Calculated properties

cubic RhAl (rhodium aluminide) in Pm-3m, Cu solute, Δμi ≤ 0 and vacancy E_f ≥ 0 as the only bounds on the rich limits, no limits from other compounds
functional: PBEsol on r²SCAN geometries
remark: the same calculation in r2SCAN missed its lab check
activation energy for Al-vacancy-mediated diffusion at equilibrium under Rh-rich conditions, referenced to the most stable site: 2.57 eV
equilibrium Ea for Al-vacancy-assisted diffusion from the ground-state site, Al-rich: 5.58 eV

amorphous InGaO_x (In/Ga = 1/5), H atom (neighbours Ga at 1.62 Å (which has 3 O), Ga at 1.86 Å (3 O); nearest O at 2.53 and 2.63 Å) at an O vacancy holding two H (charge +2; as one H on metal and a hydroxyl; the missing O was bonded to 1 In and 2 Ga; nearest metals Ga at 1.8 Å, Ga at 1.9 Å, In at 2.5 Å, Ga at 3.2 Å and Ga at 3.6 Å)
functional: LAK on r²SCAN geometries
remark: such values missed their lab check, which had only other elements; a learned potential made the glass
electric quadrupole coupling constant C_Q of the ²H nucleus: 0.078 MHz
quadrupole asymmetry parameter η: 0.25

a-InGaZnO4, bare surface, band of the antisymmetric Al-C stretch of CH3 bonded to Al (mixed with the skeletal bend at Al bonded to two C and two O; one mode per cell) at the reacting site before the step AlMe2* → AlMe* + Me* (earlier: AlMe3 monomer dissociates at its bond to Me), slab model with a cell area of 1.2 nm²
functional: r²SCAN+rVV10
remark: such values missed their lab check in r2SCAN+rVV10; one small patch, and a learned potential made the glass
harmonic normal-mode frequency: 674 cm⁻¹

a-In–Ga–Zn–O with cation ratio In:Ga:Zn = 2:1:2, O atom (bonded to 1 In and 3 Zn at 1.91 to 2.06 Å), pristine, quenched model 6
functional: HSE06 on r²SCAN geometries
remark: such values missed their lab check; a learned potential made the glass
¹⁷O quadrupole coupling constant (C_Q): 3.01 MHz

AgCl (100), reaction Ag* + Cl* + TMEDA(g) → Ag vacancy + AgCl(TMEDA)(g) (TMEDA = tetramethylethylenediamine) at a top Ag atom (originally bonded to 4 Cl), in-plane supercell area: 1.81 nm2
functional: ωB97M-V//r²SCAN+rVV10
remark: not checked against measurements; the whole slab distorted, so it may not be the real surface
overall reaction energy, normalised to the number of atoms removed: 1.58 eV

vapor-phase oxidative addition (OA) step Rh(CH2CHCH2)(CO)2 + HF → RhH(CH2CHCH2)F(CO)2
functional: ωB97M-V//ωB97X-D3(BJ)
remark: this method missed its lab check on transition metals' reaction enthalpies; the path may end in a higher isomer of the product
molar reaction enthalpy ΔrH at T = 298 K: 41.6 kJ mol⁻¹
reaction free energy ΔG at 100 °C and 1 bar: 97.2 kJ mol⁻¹
reaction free energy ΔG at 200 °C and 1 bar: 112.2 kJ mol⁻¹
reaction free energy ΔG at 300 °C and 1 bar: 127.1 kJ mol⁻¹
reaction free energy ΔG at 400 °C and 1 bar: 142.0 kJ mol⁻¹

elementary step H2O2* → OOH* + H* on O-covered Rh(111) with 11.9 preadsorbed O atoms per nm², periodic surface cell of 1.01 square nanometres
functional: harmonic transition-state theory on RPBE//rev-vdW-DF2
log10(kf/s⁻¹) at 200 °C: 1.4
log10(kf/s⁻¹) at 300 °C: 3.3
log10(kf/s⁻¹) at 400 °C: 4.7
log10 of the reactive sticking coefficient at 300 °C, neglecting site blocking by the layer: -12.8

dissociation of adsorbed cyclo[C(CH2CH3)(SiCl2)CHCHCHCH] into adsorbed EtCp and adsorbed SiCl2 on Ni/Si-terminated NiSi(010), with axes b < a < c
functional: RPBE//rev-vdW-DF2
remark: may include a sideways shift of the top layer, which this method favours
activation barrier relative to the adsorbed reactant: 1.06 eV

α-cristobalite SiO2(101) with 4.9 single silanols per nm², after adding 4.9 HCl per nm², one impact of a neutral 25 eV Ar atom, incident along the normal, on a line that passes 1.69 Å from H 0.7 Å above the top and 1.79 Å from O at the top, slab at 0 K
functional: r²SCAN molecular dynamics
remark: one trajectory, not a mean
maximum O recoil energy in the slab: 2.59 eV
maximum H recoil energy in the slab: 0.38 eV
maximum Cl recoil energy in the slab: 1.11 eV

gas-phase dissociative ionization e⁻ + WO2H(OiPr) → WO2(OiPr)⁺ + H + 2 e⁻
functional: CCSD(T)//ωB97X-D3(BJ)
remark: not checked against measurements; some of this molecule's thresholds have a large triples correction
reaction threshold energy from thermochemistry at 0 K: 11.92 eV

Mo(110) (clean), band of the antisymmetric C-H stretch of CH3 bonded to three Mo (the lower in wavenumber of 2 such; one mode per cell) at the reacting site after the step NMe2* → NMe* + CH3* (earlier: NMe2 is adsorbed alone), slab model with a cell area of 1.1 nm²
functional: r²SCAN+rVV10
remark: not checked against measurements; the product may have lower forms
out-of-plane IR intensity per cell: 0.0 km/mol

hydroxylated anatase TiO2 (001) facet with 4.7 singly coordinated OH groups per nm², adsorbed product of the step O-H* + MoO2Cl2 → O-MoO2Cl* + HCl, adsorbed at a surface density of 0.78 × 10¹⁴ per cm²
functional: r²SCAN on r²SCAN+rVV10 geometries
remark: the real surface's full reconstruction is left out; the product may have lower forms
change in the vacuum energy level from the adsorbate-free to the adsorbate-covered surface: 0.03 eV